formula; space group; theory; remark; result
trigonal Ba₂YCo₂F₁₁; P3₂, no. 145; r2SCAN+U; -; "energy above the convex hull 69 meV/atom; ρ 4.93 g cm⁻³"
LiTl2SbO6; R3; r²SCAN; -; "average Li Bader charge 0.92 e; average Tl Bader charge 1.63 e; average Sb Bader charge 3.00 e; average O Bader charge -1.20 e"
tetragonal ordered SrZn₂In₀.₅Ga₁.₅; P-4m2, no. 115; r²SCAN; -; average volume per atom 21 Å^3/atom
tetragonal Y₅SnSe₄; I4/m, no. 87; r2SCAN+rVV10; -; B0 78 GPa
tetragonal Mg₂FePt₉; P4/mmm, no. 123; r²SCAN; metallic, and in good metals electrons carry most of the heat; "B/G 2.43; longitudinal sound velocity 4.43 km s⁻¹; shear-wave speed cs 2.28 km s⁻¹; Debye-averaged speed of sound 2.56 km s⁻¹; T_Debye 309 K; κ_min 0.82 W/(m K)"
monoclinic Na₃YPu₂Te₆; C2/m, no. 12; HSE; -; calculated minimum vertical gap between the valence and conduction bands 1.84 eV
monoclinic Sc₂W₃O₁₂; P2/c, no. 13; r²SCAN; -; "Vzz at the Sc nucleus -1.92 ×10²¹ V/m²; Sc-site field-gradient asymmetry parameter 0.25; absolute value of eQV_zz/h at the scandium nucleus 10.2 MHz; highest nuclear quadrupole resonance frequency of scandium 2.17 MHz"
tetragonal Ca₅Sn₃; I4/mcm, no. 140; r²SCAN; -; average volume per atom 31 Å^3/atom